Computed values

crystal	symmetry	system	theory	remark	result
InGaZnO4 (amorphous, quench rate = 270 K/ps)	-	Ga atom (with a share of the trapped electrons; neighbours O at 1.87, 1.91 and 1.91 Å; nearest metal In at 2.88 Å; 1.59 Å from the defect) at an O vacancy (charge 0; the missing O was bonded to 2 In, 1 Ga and 1 Zn; nearest metals Ga at 1.6 Å, In at 1.9 Å, Zn at 2.0 Å, In at 2.3 Å and In at 3.6 Å)	r2SCAN ΔSCF	not checked against measurements; a learned potential made the glass	core-level Ga 2p binding-energy shift (relative to its element's mean in the defect-free film) -0.58 eV
am-Ga2O3	-	Ga atom (neighbours O at 1.79, 1.85, 1.94 and 2.07 Å; nearest metal Ga at 3.01 Å; 2.43 Å from the defect) at an O vacancy (charge +2; the missing O was bonded to 3 Ga; nearest metals Ga at 2.4 Å, Ga at 2.5 Å, Ga at 2.6 Å, Ga at 3.5 Å and Ga at 3.5 Å)	HSE06 ΔSCF on r2SCAN geometries	not checked against measurements; a learned potential made the glass; includes a lasting rearrangement of the glass; without the cell's charged background, about 0.2 eV higher per unit of positive charge	core-level Ga 2p binding-energy shift (relative to its element's mean in the defect-free film) 1.25 eV
amorphous indium gallium zinc oxide with an atomic ratio of In:Ga:Zn = 2:1:3	-	random atom, defectless	HSE06 ΔSCF on r2SCAN geometries	not checked against measurements; a learned potential made the glass	core-level Ga 2p binding-energy shift (relative to its element's mean in the defect-free film, mean over 4 sites) 0.05 eV; core-level Ga 2p binding-energy shift (relative to its element's mean in the defect-free film, lowest of 4 sites) -0.11 eV; core-level Ga 2p binding-energy shift (relative to its element's mean in the defect-free film, highest of 4 sites) 0.18 eV; scatter (1σ) of the core-level Ga 2p binding-energy shift (over 4 sites) 0.12 eV; core-level In 3d binding-energy shift (relative to its element's mean in the defect-free film, mean over 4 sites) 0.11 eV; core-level In 3d binding-energy shift (relative to its element's mean in the defect-free film, lowest of 4 sites) -0.25 eV
amorphous In-Ga-Zn oxide (In:Ga:Zn = 1:4:1)	-	Ga atom (neighbours O at 1.83, 1.85 and 1.86 Å; H at 1.70 Å; nearest metal Ga at 2.99 Å; 1.7 Å from the defect) at an O vacancy holding one H (charge +1; as H on metal; the missing O was bonded to 1 In and 2 Ga; nearest metals Ga at 1.7 Å, Ga at 1.9 Å, In at 2.2 Å, Ga at 3.4 Å and In at 3.4 Å)	r2SCAN ΔSCF	not checked against measurements; a learned potential made the glass; without the cell's charged background, about 0.2 eV higher per unit of positive charge	core-level Ga 2p binding-energy shift (relative to its element's mean in the defect-free film) 0.66 eV
a-GaZnO (Ga:Zn = 2:1)	-	Ga atom (neighbours O at 1.82, 1.87 and 1.89 Å; H at 1.57 Å; nearest metal Ga at 2.85 Å; 1.57 Å from the defect) at an O vacancy holding one H (charge +1; as H on metal; the missing O was bonded to 2 Ga and 1 Zn; nearest metals Ga at 1.8 Å, Zn at 2.0 Å, Ga at 2.5 Å, Zn at 3.1 Å and Ga at 3.3 Å)	HSE06 ΔSCF on r2SCAN geometries	not checked against measurements; a learned potential made the glass; without the cell's charged background, about 0.2 eV higher per unit of positive charge	core-level Ga 2p binding-energy shift (relative to its element's mean in the defect-free film) -0.07 eV
amorphous HfO2 on amorphous InGaZnO4	-	Ga atom (bonded to 4 O at 1.83 to 1.85 Å; 5.9 Å into the amorphous InGaZnO4 from the interface) in a stack	PBEsol ΔSCF on HSE06 geometries	atoms' shifts narrowly missed their lab check; one small model of the interface	core-level Ga 2p binding-energy shift (relative to the mean line inside the amorphous InGaZnO4) -0.12 eV; initial-state part of the Ga 2p shift (relative to the mean line inside the amorphous InGaZnO4) -0.10 eV; final-state (screening) part of the Ga 2p shift (relative to the mean line inside the amorphous InGaZnO4) -0.02 eV
amorphous indium gallium zinc oxide with an atomic ratio of In:Ga:Zn = 1:3:2	-	Ga atom (with a share of the trapped electrons; neighbours O at 1.87, 1.88 and 1.97 Å; nearest metal Ga at 2.47 Å; 1.71 Å from the defect) at an O vacancy (charge 0; the missing O was bonded to 3 Ga; nearest metals Ga at 1.4 Å, Ga at 1.7 Å, Ga at 2.1 Å, Ga at 3.5 Å and Ga at 3.5 Å)	HSE06 ΔSCF on r2SCAN geometries	not checked against measurements; a learned potential made the glass	core-level Ga 2p binding-energy shift (relative to its element's mean in the defect-free film) -0.63 eV
amorphous indium gallium zinc oxide with an atomic ratio of In:Ga:Zn = 2:2:1	-	Ga atom (with a share of the trapped electrons; neighbours O at 1.95, 2.03 and 2.03 Å; nearest metal Zn at 2.50 Å; 2.89 Å from the defect) at interstitial H (charge -1; as a hydroxyl; nearest metals Zn at 2.5 Å, In at 2.7 Å, In at 2.8 Å, Ga at 2.9 Å and Zn at 2.9 Å)	r2SCAN ΔSCF	not checked against measurements; a learned potential made the glass; it may ionize in a larger cell; metals trap two of the electrons, and in HSE06 such forms are almost never as stable as charge +1; includes a lasting rearrangement of the glass; without the cell's charged background, about 0.2 eV higher per unit of positive charge	core-level Ga 2p binding-energy shift (relative to its element's mean in the defect-free film) -0.50 eV
amorphous In-Ga-Zn oxide (In:Ga:Zn = 2:1:1)	-	Ga atom (neighbours O at 1.82, 1.83, 1.84 and 1.89 Å; nearest metal Zn at 3.01 Å), defect-free, quenched sample 3	HSE06 ΔSCF on r2SCAN geometries	not checked against measurements; a learned potential made the glass	core-level Ga 2p binding-energy shift (relative to its element's mean in the defect-free film) -0.21 eV
Al2O3/In0.5Ga0.5As(110) interface	-	Ga atom (bonded to 1 H at 1.59 Å and 3 As at 2.43 to 2.50 Å; 1.2 Å into the In0.5Ga0.5As from the interface) in a stack	r2SCAN ΔSCF on HSE06 geometries	atoms' shifts narrowly missed their lab check; one small model of the interface; the alloy is an ordered stand-in	core-level Ga 2p binding-energy shift (relative to the mean line inside the In0.5Ga0.5As) -0.45 eV
SiO2 on polar GaN surfaces	-	Ga atom (bonded to 1 H at 1.74 Å and 4 N at 1.97 to 2.08 Å; bonded to the added H; 1.2 Å into the GaN from the interface at the N face (000-1) of GaN) at interstitial H (charge -1; 2.0 Å into the GaN from the interface at the N face (000-1) of GaN) in a stack	PBEsol ΔSCF on HSE06 geometries	atoms' shifts narrowly missed their lab check; one small model of the interface	core-level Ga 2p binding-energy shift (relative to the mean line inside the GaN without the defect) -0.44 eV; initial-state part of the Ga 2p shift (relative to the mean line inside the GaN without the defect) -0.53 eV; final-state (screening) part of the Ga 2p shift (relative to the mean line inside the GaN without the defect) 0.09 eV
hexagonal GaN	-	(P_N + As_N) complex, charge +2, atom: Ga with 2 N at 1.85 Å, 1 P at 2.26 Å, 1 As at 2.33 Å and 1 Ga at 2.70 Å, 2.3 Å from the defect	r2SCAN ΔSCF	such values missed their lab check, which had only other elements	core-level Ga 2p binding-energy shift (relative to the perfect crystal) 1.29 eV; initial-state part of the Ga 2p shift (relative to the perfect crystal) 1.88 eV; final-state (screening) part of the Ga 2p shift (relative to the perfect crystal) -0.59 eV
a-InGaO (In:Ga = 1:1)	-	Ga atom (neighbours O at 1.90, 1.92, 1.94 and 1.97 Å; H at 1.68 Å; nearest metal Ga at 3.11 Å; 1.68 Å from the defect) at an O vacancy holding two H (charge 0; as two H on metals; the missing O was bonded to 1 In and 2 Ga; nearest metals Ga at 1.8 Å, In at 2.1 Å, Ga at 2.9 Å, Ga at 3.0 Å and Ga at 3.3 Å)	HSE06 ΔSCF on r2SCAN geometries	not checked against measurements; a learned potential made the glass; includes a lasting rearrangement of the glass	core-level Ga 2p binding-energy shift (relative to its element's mean in the defect-free film) -0.45 eV
a-InGaO (In:Ga = 3:1)	-	Ga atom (neighbours O at 1.80, 1.85 and 1.88 Å; H at 1.58 Å; nearest metal In at 2.99 Å; 1.58 Å from the defect) at an O vacancy holding one H (charge -1; as H on metal; the missing O was bonded to 1 In and 2 Ga; nearest metals Ga at 1.8 Å, In at 2.0 Å, Ga at 2.7 Å, Ga at 3.0 Å and Ga at 3.5 Å)	LAK ΔSCF on r2SCAN geometries	not checked against measurements; a learned potential made the glass; it may ionize in a larger cell; metals trap two of the electrons, and in HSE06 such forms are almost never as stable as charge +1; without the cell's charged background, about 0.2 eV higher per unit of positive charge	core-level Ga 2p binding-energy shift (relative to its element's mean in the defect-free film) -0.23 eV
Al2O3 on arsenic-terminated (001) GaAs	-	Ga atom (bonded to 4 As at 2.44 to 2.51 Å; 2.3 Å into the GaAs from the interface) in a stack	r2SCAN ΔSCF on HSE06 geometries	atoms' shifts narrowly missed their lab check; one small model of the interface	core-level Ga 2p binding-energy shift (relative to the mean line inside the GaAs) 0.04 eV
amorphous indium gallium zinc oxide with an atomic ratio of In:Ga:Zn = 2:3:1	-	Ga atom (with a share of the trapped electrons; neighbours O at 1.86, 1.92 and 1.94 Å; nearest metal In at 2.70 Å; 3.41 Å from the defect) at interstitial H (charge -1; as a hydroxyl; nearest metals Zn at 2.5 Å, Ga at 2.6 Å, In at 2.8 Å, In at 2.9 Å and In at 3.0 Å)	HSE06 ΔSCF on r2SCAN geometries	not checked against measurements; a learned potential made the glass; metals trap two of the electrons, and in HSE06 such forms are almost never as stable as charge +1; includes a lasting rearrangement of the glass; without the cell's charged background, about 0.2 eV higher per unit of positive charge	core-level Ga 2p binding-energy shift (relative to its element's mean in the defect-free film) -0.73 eV
amorphous indium gallium zinc oxide with an atomic ratio of In:Ga:Zn = 1:1:2	-	Ga atom (neighbours O at 1.88, 1.91, 1.97, 2.00 and 2.15 Å; nearest metal Zn at 2.89 Å), defect-free, melt-quenched sample 3	r2SCAN ΔSCF	not checked against measurements; a learned potential made the glass	core-level Ga 2p binding-energy shift (relative to its element's mean in the defect-free film) 0.42 eV
amorphous indium gallium zinc oxide with an atomic ratio of In:Ga:Zn = 2:1:2	-	Ga atom (neighbours O at 1.89, 1.89 and 1.90 Å; H at 1.57 Å; nearest metal Zn at 2.97 Å; 1.57 Å from the defect) at an O vacancy holding two H (charge +2; as one H on metal and a hydroxyl; the missing O was bonded to 3 In and 1 Ga; nearest metals Ga at 1.8 Å, In at 2.3 Å, In at 2.5 Å, In at 2.5 Å and Ga at 3.6 Å)	r2SCAN ΔSCF	not checked against measurements; a learned potential made the glass; without the cell's charged background, about 0.2 eV higher per unit of positive charge	core-level Ga 2p binding-energy shift (relative to its element's mean in the defect-free film) 0.33 eV
zinc blende GaAs	F-43m	(V_As + N_As) complex, charge -1, atom: Ga with 1 N at 2.11 Å, 2 As at 2.54 to 2.72 Å and 1 Ga at 2.86 Å, 2.1 Å from the defect	HSE06 ΔSCF on r2SCAN geometries	such values missed their lab check, which had only other elements; one k-point can split like atoms by about 0.3 eV	core-level Ga 2p binding-energy shift (relative to the perfect crystal) -0.27 eV
a-GaZnO (Ga:Zn = 1:1)	-	Ga atom (neighbours O at 1.83, 1.88 and 1.90 Å; H at 1.56 Å; nearest metal Zn at 2.95 Å; 1.56 Å from the defect) at an O vacancy holding two H (charge +2; as one H on metal and a hydroxyl; the missing O was bonded to 2 Ga and 2 Zn; nearest metals Ga at 1.8 Å, Zn at 2.6 Å, Zn at 2.9 Å, Ga at 3.0 Å and Zn at 3.1 Å)	HSE06 ΔSCF on r2SCAN geometries	not checked against measurements; a learned potential made the glass; without the cell's charged background, about 0.2 eV higher per unit of positive charge	core-level Ga 2p binding-energy shift (relative to its element's mean in the defect-free film) 0.06 eV
c-In2O3	-	(Ga_In + C_O) complex, charge +2, on the In site with 6 O at 2.13 to 2.23 Å, atom: Ga with 3 O at 1.87 to 1.89 Å and 1 C at 1.90 Å, part of the defect	PBEsol ΔSCF on r2SCAN geometries	such values missed their lab check, which had only other elements; less sure, as charge may have moved towards the hole	core-level Ga 2p binding-energy shift (relative to Ga on In's site at charge 0) 0.81 eV
a-GaZnO (Ga:Zn = 5:1)	-	Ga atom (neighbours O at 1.81, 1.86, 1.90, 1.91 and 2.10 Å; nearest metal Ga at 2.90 Å), defect-free, melt-quenched sample 2	LAK ΔSCF on r2SCAN geometries	not checked against measurements; a learned potential made the glass	core-level Ga 2p binding-energy shift (relative to its element's mean in the defect-free film) -0.03 eV
pseudomorphic Al0.25Ga0.75N/GaN(0001)	-	Ga atom (bonded to 4 N at 1.93 to 1.95 Å; 2.4 Å from the defect's centre; 6.1 Å into the GaN from the interface at the Ga face (0001) of GaN) at interstitial H (charge +1; 5.4 Å into the GaN from the interface at the N face (000-1) of GaN) in a stack	r2SCAN ΔSCF on HSE06 geometries	atoms' shifts narrowly missed their lab check; one small model of the interface; the alloy is an ordered stand-in	core-level Ga 2p binding-energy shift (relative to the same atom without the defect) 0.39 eV
amorphous In-Ga-Zn oxide (In:Ga:Zn = 4:2:3)	-	Ga atom (neighbours O at 1.87, 1.89, 1.93 and 1.94 Å; H at 1.81 Å; nearest metal In at 3.02 Å; 1.81 Å from the defect) at interstitial H (charge -1; as H on metal; nearest metals Ga at 1.8 Å, In at 1.8 Å, Zn at 2.5 Å, In at 2.8 Å and Ga at 2.8 Å)	r2SCAN ΔSCF	not checked against measurements; a learned potential made the glass; usually not the lowest form at this charge; without the cell's charged background, about 0.2 eV higher per unit of positive charge	core-level Ga 2p binding-energy shift (relative to its element's mean in the defect-free film) 0.06 eV
diamond cubic Si	Fd-3m	(H_i + Ga_Si) complex, charge 0, atom: Ga with 1 H at 1.72 Å and 3 Si at 2.35 to 2.37 Å, part of the defect	PBEsol ΔSCF on r2SCAN geometries	such values missed their lab check, which had only other elements; one k-point can split like atoms by about 0.3 eV	core-level Ga 2p binding-energy shift (relative to Ga on Si's site at charge -1) 0.93 eV
amorphous In-Ga-Zn oxide (In:Ga:Zn = 1:1:4)	-	Ga atom (neighbours O at 1.81, 1.85, 1.88 and 1.96 Å; nearest metal Zn at 2.95 Å), defect-free, quenched sample 4	HSE06 ΔSCF on r2SCAN geometries	not checked against measurements; a learned potential made the glass	core-level Ga 2p binding-energy shift (relative to its element's mean in the defect-free film) 0.47 eV